With HSE06, we obtain for monoclinic Al4AsSbBi2 (space group P2/m) (remark: doubtful) a DOS near EF (about ±0.2 eV) of 0.345 states/eV per atom.

Calculations on TiAs (space group P-6m2) with r²SCAN yield a DOS near EF (about ±0.2 eV) of 0.312 states/eV per atom, a Fermi-surface average of vF of 3.545 10⁵ m/s, a spin polarisation near the Fermi level of 15.67 % and a largest local spin magnetic moment μ_spin of 0.700 μ_B.

Calculations on Sm2SbO2 (space group I4/mmm) with MS1 yield a DOS near EF (about ±0.2 eV) of 1.604 states/eV per atom, a spin polarisation near the Fermi level of 91.91 % and a largest local spin magnetic moment μ_spin of 5.062 μ_B.

Calculations on A15 Cr3Si ((111) plane strained biaxially by -2%) with HSE06 yield a DOS near EF (about ±0.2 eV) of 0.488 states/eV per atom, a strain energy per atom of 15.48 meV atom⁻¹ and a mean in-plane stress (negative in compression) of -11.67 GPa.

Calculations on cubic Y2CuAl (space group Fm-3m) with HISS yield a DOS near EF (about ±0.2 eV) of 0.466 states/eV per atom, a Fermi-surface average of vF of 4.142 10⁵ m/s, a shear modulus (VRH average) of 42.61 GPa, a Young's modulus (Voigt–Reuss–Hill average) of 105.8 GPa, an elastic stiffness c11 of 110.2 GPa and an elastic stiffness c12 of 47.12 GPa.

With PBEsol, we obtain for tetragonal Rb2CrF4 (space group I4/mmm) a DOS near EF (about ±0.2 eV) of 0.145 states/eV per atom, a spin polarisation near the Fermi level of 100 %, a shear modulus (VRH average) of 16.32 GPa, a Young's modulus (Voigt–Reuss–Hill average) of 43.32 GPa, an elastic stiffness c11 of 66.28 GPa and an elastic stiffness c12 of 29.20 GPa.

With r²SCAN, we obtain for CoNiAg (space group Imm2) (on the lattice of CoNiCu) a DOS near EF (about ±0.2 eV) of 0.878 states/eV per atom, a Fermi-surface average of vF of 3.179 10⁵ m/s, a spin polarisation near the Fermi level of -72.12 % and a largest local spin magnetic moment μ_spin of 1.886 μ_B.

Calculations on cubic TaNi2In (space group Fm-3m) with LDA yield a DOS near EF (about ±0.2 eV) of 0.544 states/eV per atom, a Fermi-surface average of vF of 3.731 10⁵ m/s, a shear modulus (VRH average) of 62.94 GPa, a Young's modulus (Voigt–Reuss–Hill average) of 171.9 GPa, an elastic stiffness c11 of 253.3 GPa and an elastic stiffness c12 of 193.4 GPa.

With vdW-DF2, we obtain for Ir4NiSi2 (space group R-3m) a DOS near EF (about ±0.2 eV) of 0.583 states/eV per atom.

Calculations on tetragonal SrHg3Ga (space group I4mm) with r2SCAN+D3(BJ) yield a DOS near EF (about ±0.2 eV) of 0.401 states/eV per atom.

Calculations on rhombohedral SrNiBr6 (space group R-3m) with vdW-DF2 yield a DOS near EF (about ±0.2 eV) of 0.441 states/eV per atom.

Calculations on tetragonal W2VSi2 (space group P4/mbm) with LDA yield a DOS near EF (about ±0.2 eV) of 0.814 states/eV per atom.